{"compound": "amorphous InGaZnO4 surface with OH at an areal density of 6.9 nm⁻²", "system": "O atom (in ClH2OSi; bonded to H and Si; donating an H bond to O) of the adsorbed product of the step O-SiHCl2* + H2O → O-SiHCl(OH)* + HCl (earlier: SiHCl3 binds at O-H and loses Cl as HCl), coverage 0.86 per nm²", "method": "HSE06 ΔSCF on r²SCAN+rVV10 geometries", "remark": "its lab check passed, but had no case like this; one small patch, and a learned potential made the glass; the surface is metastable, as it has a lower form; the product may have lower forms", "O 1s binding energy (referenced to the vacuum level of the adsorbate-free surface, calibrated to one measured line) [eV]": 536.68, "O 1s CLS relative to the substrate component [eV]": 2.15}
{"compound": "C-doped BP (F-43m, 3.12% of B sites substituted, 1.3×10²¹ cm⁻³)", "system": "periodic array of neutral dopants, at the undoped r2SCAN lattice, no spin-orbit coupling", "method": "TASK on r²SCAN geometries", "remark": "the same calculation in HSE06 missed its lab check", "calculated bandgap shift of the undoped host with the same number of added electrons and a uniform compensating background [eV]": -0.019, "optical mass m_opt with the donors replaced by host atoms and jellium at the same free-electron count [mₑ]": 0.386, "unscreened plasma frequency of the undoped host with the same number of electrons in a jellium background [eV]": 2.19}
{"compound": "aqueous species Mg(C3H3O4)(H2O)4⁺", "system": "octahedral, singlet, ligand bound by 2 carboxyl O, protonated at carboxyl O; ligand, in any protonation state: malonate", "method": "ωB97M-V/SMD//B3LYP-D4 with 12 explicit outer waters", "combined IAO charge of all outer-sphere H2O molecules [e]": 0.39}
{"compound": "a-InGaO (In:Ga = 2:1)", "system": "O atom (bonded to 2 In and 1 Ga; to 3 In and 1 Ga without the defect; 1.74 Å from the defect) at interstitial H (charge +1; as a hydroxyl; nearest metals Ga at 2.2 Å, Ga at 2.5 Å, In at 2.7 Å, In at 2.8 Å and Ga at 2.8 Å)", "method": "LAK on r²SCAN geometries", "remark": "such values missed their lab check; a learned potential made the glass", "oxygen-17 quadrupolar coupling C_Q [MHz]": 3.81}
{"compound": "amorphous Al2O3 with 7.2 OH per nm²", "system": "C atom (bonded to 3 H and C; one of 4 alike) of intact adsorbed Si(OEt)4, coverage 0.45 per nm²", "method": "r²SCAN ΔSCF on r²SCAN+rVV10 geometries", "remark": "its lab check passed, but had no case like this; one small patch, and a learned potential made the glass; the surface is metastable, as it has a lower form", "C 1s binding energy (referenced to the vacuum level of the adsorbate-free surface, calibrated to one measured line) [eV]": 290.51}
{"compound": "Ge", "system": "pair made of a P substitutional and a P substitutional, net spin 0 μB at charge +2 and 1 μB at charge +1", "method": "HISS + one-dimensional multiphonon theory with HSE06 coupling", "remark": "the pair isn't bound at some charges; from an extrapolated curve; such values missed their lab check badly, and real capture can be far faster", "direct multiphonon-emission cross section for conduction-band electron capture at room temperature, q = +2 [cm²]": 4.5e-14}
{"compound": "α-cristobalite SiO2(101) with 4.9 single silanols per nm²", "system": "band of the Hf-O stretch of O bonded to Hf and Si (mixed with the Si-O stretch of O bonded to Hf and Si; one mode per cell) at the reacting site after the step Hf-O-H* + SiMe3(NMe2) → Hf-O-SiMe3* + HNMe2 (earlier: HfCl4 binds at O-H and loses Cl as HCl, then H2O replaces the grafted group's Cl with OH, releasing HCl (three times)), 1.6 nm² cell", "method": "rev-vdW-DF2", "remark": "not checked against measurements; another conformer than in r2SCAN+rVV10; the product may have lower forms", "infrared band strength per cell for out-of-plane polarisation [km/mol]": 29}
{"compound": "nitrided SiO2/4H-SiC(11-20)", "system": "C atom (bonded to 1 C at 1.65 Å and 3 Si at 1.92 to 1.94 Å; bonded to the added C; 3.8 Å into the 4H-SiC from the interface) at C on Si's site (charge 0; 3.7 Å into the 4H-SiC from the interface) in a stack", "method": "r²SCAN ΔSCF on HSE06 geometries", "remark": "atoms' shifts narrowly missed their lab check; one small model of the interface", "C 1s binding energy minus its average over interior sites of the 4H-SiC without the defect [eV]": 0.67}
{"compound": "O diffusion along the coincidence interface of Ru(0001) with TiN(001)", "system": "matched at 16:11 surface cells, rotated by 4.3°, TiN strained by 3.1% and -0.2%", "method": "GGA-PBEsol", "remark": "the same calculation in r2SCAN missed its lab check; an idealized interface", "energy of the segregated solute minus that at its most stable site in bulk Ru [eV]": -2.26}
{"compound": "O3* → O2* + O* on Ru(10-15) with 2.2 trimethylenemethane units per nm² preadsorbed", "system": "1.35 nm² cell, tmm: trimethylenemethane", "method": "rev-vdW-DF2", "remark": "this method missed its lab check on clean surfaces' barriers; the layer rearranges into a lower form than its reference; an adsorbed state may be short-lived; it may split as it lands; the layer has a lower arrangement that the search missed; the layer rearranges into a higher form than its reference, and a lower one may exist; the search may have missed a lower arrangement of the layer; the barrier may be far too high, as the top wasn't joined to the reactant; no saddle, as the path falls straight to the products; further bonds break past the saddle", "proposed-path E_max relative to infinitely separated product adsorbates [eV]": 3.97}
{"compound": "gas-phase dissociative electron attachment e⁻ + MoCl5(OSiMe3) → MoCl5 + OSiMe3⁻", "method": "B2GP-PLYP-D3(BJ)//ωB97X-D3(BJ)", "remark": "not checked against measurements", "thermochemical onset at 0 K [eV]": 0.07}
{"compound": "GaN", "system": "pair made of Ga-site Ca and Ga-site Ge, in its lowest form at each charge", "method": "DD-r²SCAN", "remark": "not checked against measurements", "V_rel (q = 0) [Å^3]": 9.7, "dE_f/dε for biaxial strain in the (001) plane, tension positive, q = 0 [meV/%]": -214, "dE_f/dε (uniaxial stress ∥ [100], tensile ε > 0, q = 0) [meV/%]": -72}
{"compound": "reaction Cu(P(CH3)3)(acac)* → Cu(CH3C(O)CHC(CH2)O)(P(CH3)3)* + H* on Cu(111)", "system": "acac: acetylacetonate", "method": "rev-vdW-DF2", "carbon-hydrogen distance in the activated complex (bond being broken) [angstrom]": 1.66, "rigid-slab imaginary frequency at the first-order saddle point, given as a positive number [cm-1]": 1006, "net charge on the adsorbate at the saddle point (Bader partitioning) [e]": -0.33, "change in forward activation energy on including zero-point energy [eV]": -0.18}
{"compound": "GaP", "system": "pair made of Ga-site Si and a vacant P site, charge -1, spin 1/2, about C1 symmetry, nucleus: P with 4 Ga at 2.35 to 2.41 Å, 2.41 Å from the atom with the most spin", "method": "DD-PBE0 on HSE06 geometries", "remark": "a lower, rearranged state exists; the isotropic part lacks core polarization", "³¹P Fermi contact hyperfine constant [MHz]": 149, "b(³¹P) (A∥ = a + 2b) [MHz]": 19.9}
{"compound": "the reaction CoCp2* → Co(cyclo[CCHCHCHCH])(Cp)* + H* on Co/Si-terminated CoSi(100) precovered with 3.8 I per nm²", "system": "1.56 nm² cell", "method": "optB88-vdW//rev-vdW-DF2", "remark": "the same calculation in rev-vdW-DF2 missed its lab check on clean surfaces' barriers; the search may have missed a lower arrangement of the layer; any barrier to entering the layer is left out", "transition-state energy relative to the gas-phase reactant [eV]": -1.96}
{"compound": "gas-phase protolysis Mo(CH2CHCH2)Cp(CO)2 + HN(CH3)2 → Mo(N(CH3)2)Cp(CO)2 + CH3CHCH2", "method": "ωB97X-D3(BJ)", "ΔS‡(298 K, 1 bar) relative to separated reactants on the singlet surface [J/(mol K)]": -181.3, "ZPE correction to the singlet barrier height measured from the isolated reactants [kJ mol⁻¹]": -9.6}
{"compound": "a-In–Ga–Zn–O with cation ratio In:Ga:Zn = 1:1:4", "system": "O atom (neighbours Ga at 1.87 Å (which has 4 O), Zn at 2.00 Å (4 O), Zn at 2.07 Å (4 O), Zn at 2.15 Å (4 O); 3.15 Å from the defect) at an O vacancy (charge +2; the missing O was bonded to 1 In, 1 Ga and 2 Zn; nearest metals Zn at 2.6 Å, In at 2.6 Å, Ga at 2.7 Å, Zn at 2.8 Å and Ga at 3.2 Å)", "method": "LAK on r²SCAN geometries", "remark": "such values missed their lab check; a learned potential made the glass", "oxygen-17 quadrupolar coupling C_Q [MHz]": -2.57, "electric-field-gradient (EFG) asymmetry η": 0.42}
{"compound": "BCl3 adsorbed on bare amorphous HfO2", "system": "coverage 0.84 per nm², intact", "method": "RPBE-D3//r²SCAN+rVV10", "remark": "not checked against measurements; one small patch, and a learned potential made the glass; at best metastable, as a reacted form is lower in r2SCAN+rVV10", "adsorption energy (negative if bound) [eV]": -1.64}
{"compound": "NNb", "space_group": "#225", "system": "under a constant hydrostatic tension of 2 GPa, in tension along [100], other stresses relaxed, stress and strain counted from the hydrostatic state", "method": "r²SCAN", "remark": "in r2SCAN the structure is unstable, or nearly so, even before it's strained", "shortest Nb–N bond length at peak stress among bonds present in the unstrained crystal [angstrom]": 2.16, "maximum Nb–N bond length at peak stress (bonds as defined in the unstrained crystal) [angstrom]": 2.49}
{"compound": "Ir", "space_group": "#225", "system": "cleavage fracture along a (111) sheet of O_i defects, 3.91 O per nm² or 1 per 4 primitive cells of the plane, neutral cell, cut between atomic planes 2.22 Å apart, with O on the relaxed surface after cleaving", "method": "r²SCAN", "workfunction (of the face with O) [eV]": 5.8}
{"compound": "transformation of H3PO4 + Ti(OH)3(NHTiF3) into TiF3(OP(O)(OH)2) + Ti(OH)3(NH2) with H2O as the solvent", "system": "undissociated molecules at 1 mol/L in pure water, no explicit solvent", "method": "ωB97M-V/SMD//B3LYP-D4", "remark": "checked against only a few measurements", "Gibbs free energy change for the reaction at 25 °C [kJ mol⁻¹]": -72.9, "electronic energy difference ΔEel (products minus reactants) [kJ mol⁻¹]": -84.8}
{"compound": "gas-phase dissociative ionization e⁻ + Zr(NMe2)3(OSiH3) → Zr(NMe2)2(OSiH3)⁺ + NMe2 + 2 e⁻", "method": "r²SCAN-D4//ωB97X-D3(BJ)", "remark": "not checked against measurements", "thermochemical onset at 0 K [eV]": 9.14}
{"compound": "α-quartz GeO2", "space_group": "#152", "system": "Mn at an interstitial site", "method": "HSE", "remark": "this charge state isn't settled", "shortest Mn–O bond length, q = +4 [angstrom]": 1.72, "shortest Mn–O bond length, q = +3 [angstrom]": 1.95, "shortest Mn–O bond length, q = +2 [angstrom]": 2.08, "shortest Mn–O bond length, q = 0 [angstrom]": 2.01}
{"compound": "gas-phase reaction [Cu(iPr-amd)]2 → 2 Cu(iPr-amd)", "system": "iPr-amd: N,N'-diisopropylacetamidinato", "method": "a collision-limit estimate on ωB97M(2)//PBE0-D3(BJ)", "remark": "not checked against measurements; the functionals disagree widely", "common logarithm of an upper bound on the high-pressure-limit rate constant in s⁻¹ at 200 °C": -27.1, "common logarithm of an upper bound on the high-pressure-limit rate constant in s⁻¹ at 300 °C": -18.6, "common logarithm of an upper bound on the high-pressure-limit rate constant in s⁻¹ at 400 °C": -12.7}